{"compound": "Co3Zn4", "space_group": "#166", "method": "SevenNet-l3i5 (machine-learned potential)", "remark": "doubtful: the cells may differ in a second way, such as a distortion that only some of them made, so their differences needn't come from the stated change", "volume per atom [A^3/atom]": 12.7}
{"compound": "HgZn4SeTe4", "space_group": "#8", "system": "at 6 GPa", "method": "Stillinger-Weber (force field)", "volume per atom [A^3/atom]": 25.9}
{"compound": "C28H10F8Se4", "space_group": "#14", "method": "r²SCAN+D3(BJ)", "formation energy [eV atom⁻¹]": -0.24}
{"compound": "CdPb4Se5", "space_group": "#139", "system": "-1% biaxial strain in the (110) plane", "method": "DD-PBE0", "calculated E_gap [eV]": 0.53}
{"compound": "Mn3FeCo4", "space_group": "#47", "method": "DFT-PBEsol", "formation energy [eV atom⁻¹]": 0.01}
{"compound": "Cd2Hg3S2Se3", "space_group": "#8", "system": "-2.4% biaxial strain in the (100) plane", "method": "B1WC", "calculated E_gap [eV]": 0.48}
{"compound": "UV2", "space_group": "#227", "system": "+4.5% uniaxial strain along [001]", "method": "DFT-HSE06", "wavenumber of the lowest-lying optical phonon at the Brillouin zone centre (negative if imaginary) [cm^-1]": 74.68}
{"compound": "MgHg2Zn2Se5", "space_group": "#119", "method": "TPSSh", "calculated minimum direct band gap [eV]": 1.167}
{"compound": "VFeCoAg", "space_group": "#47", "method": "DFT-PBEsol", "remark": "doubtful", "formation energy [eV atom⁻¹]": 0.23}
{"compound": "La2Ti2O5Se2", "space_group": "I4/mmm", "method": "MACE-MPA-0+D3(BJ) (machine-learned potential)", "Hill-averaged shear modulus G_H [GPa]": 54.17, "Hill-averaged Young's modulus [GPa]": 141.0, "C11 [GPa]": 193.9, "C12 [GPa]": 77.47, "C13 [GPa]": 81.98, "C33 [GPa]": 194.9}
{"compound": "LaVS4", "space_group": "#88", "method": "DFT-r2SCAN", "hole conductivity effective mass (directional harmonic mean) [m0]": 1.555, "Hill-averaged shear modulus G_H [GPa]": 17.31, "Hill-averaged Young's modulus [GPa]": 47.65, "C11 [GPa]": 92.00, "C12 [GPa]": 52.84}
{"compound": "BaZn7O8", "space_group": "#156", "method": "LAK", "remark": "doubtful", "hole conductivity effective mass (directional harmonic mean) [m0]": 3.960}
{"compound": "HfScZn4", "space_group": "#186", "method": "DFT-r2SCAN", "C33 [GPa]": 202.3, "C44 [GPa]": 67.92, "isotropic Poisson ratio (VRH)": 0.239, "longitudinal wave velocity of the polycrystalline aggregate [km s⁻¹]": 4.873, "transverse sound velocity v_t of the polycrystalline aggregate [km s⁻¹]": 2.854, "θ_D from elastic constants [K]": 371.9}
{"compound": "Fe2RuB3", "space_group": "#155", "method": "DFT-r2SCAN", "unit-cell parameter a [Å]": 4.711, "c [Å]": 8.207, "mass per unit volume [g/cm³]": 7.745, "mean nearest-neighbour distance [Å]": 2.042}
{"compound": "V4CrIr5", "space_group": "#123", "method": "TPSS", "remark": "doubtful: it includes the strain energy of another functional's geometry", "formation energy [eV atom⁻¹]": -0.42}
{"compound": "La2InTe", "space_group": "#74", "method": "DFT-r2SCAN", "remark": "doubtful: it includes the strain energy of another functional's geometry", "total-energy difference E − E(ordered R-3m) [meV per atom]": 6.463}
{"compound": "Sc2HfZr2Co2", "space_group": "P1", "method": "DFT-PBEsol", "volume per atom [A^3/atom]": 18.7}
{"compound": "FeRh6Pd", "space_group": "#25", "method": "DFT-PBEsol", "remark": "not the ground state", "volume per atom [A^3/atom]": 13.5}
{"compound": "TaAl2", "space_group": "#181", "method": "DFT-PBEsol", "formation energy [eV atom⁻¹]": -0.05}
{"compound": "CsMnOSe", "space_group": "P4/nmm", "system": "on the lattice of TlMnOSe", "method": "DFT-HSE06", "maximum local spin moment [μ_B]": 4.179}
{"compound": "Ag2PbMo2O8", "space_group": "#166", "method": "MACE-MPA-0 (machine-learned potential)", "volume per atom [A^3/atom]": 16.3}
{"compound": "Ag5Al4", "space_group": "#71", "system": "-1.2% biaxial strain in the (010) plane", "method": "DFT-r2SCAN", "longest Al bond length in the first coordination shell [Å]": 2.995, "ε_zz (z normal to the (010) plane) [%]": 2.267}
{"compound": "Nb2MoWSe8", "space_group": "Pm", "method": "GFN1-xTB (tight binding)", "remark": "doubtful: it relaxed to a cell whose proportions differ from the given one's by over 8%", "calculated E_gap [eV]": 0.00}
{"compound": "Ni6In2SnSb", "space_group": "#187", "method": "DFT-r2SCAN", "density of electronic states g(E) within roughly 0.2 eV on either side of the Fermi level [states/eV per atom]": 0.569}